{"compound": "RhReHf₂", "space_group": "P4/mmm", "method": "DFT (LDA)", "lowest optical phonon frequency at Γ (imaginary shown as negative) [cm-1]": 96.05}
{"compound": "Cd₂PtPd₂O₈", "space_group": "C2/m", "method": "MACE-MPA-0 (machine-learned potential)", "lowest optical phonon frequency at Γ (imaginary shown as negative) [cm-1]": 83.83}
{"compound": "Mg3Pt4Ga", "space_group": "P4/mmm", "method": "DFT-r2SCAN", "lowest optical phonon frequency at Γ (imaginary shown as negative) [cm-1]": 50.20}
{"compound": "V3NbFe2", "space_group": "P4/mmm", "method": "SevenNet-0 (machine-learned potential)", "remark": "doubtful: it relaxed to a cell whose proportions differ from the given one's by over 8%", "lowest optical phonon frequency at Γ (imaginary shown as negative) [cm-1]": 70.27}
{"compound": "GaHf₂N", "space_group": "R3̄m", "method": "MACE-MPA-0 (machine-learned potential)", "lowest optical phonon frequency at Γ (imaginary shown as negative) [cm-1]": 76.08}
{"compound": "BiIn₅Au₂Ni₂", "space_group": "P3m1", "method": "SevenNet-l3i5 (machine-learned potential)", "remark": "doubtful: it relaxed to a cell whose proportions differ from the given one's by over 8%", "lowest optical phonon frequency at Γ (imaginary shown as negative) [cm-1]": 21.94}
{"compound": "Ta₂NiH₁₂", "space_group": "P1̄", "method": "rVV10", "lowest optical phonon frequency at Γ (imaginary shown as negative) [cm-1]": 96.03}
{"compound": "Cd₄Te₃S", "space_group": "Pm3̄m", "method": "optB88-vdW", "lowest optical phonon frequency at Γ (imaginary shown as negative) [cm-1]": -79.42}